Simulation summary

Compound & Case & Functional & Remark & I_IR per cell (E ⊥ surface) [km/mol] \\
\hline
bare Ir(111) & band of the O-H stretch of OH bonded to two Ir (one mode per cell) at the reacting site before the step OH* → O* + H* (earlier: OH is adsorbed alone), 1.0 nm² cell & PBEsol & not checked against measurements & 4.5 \\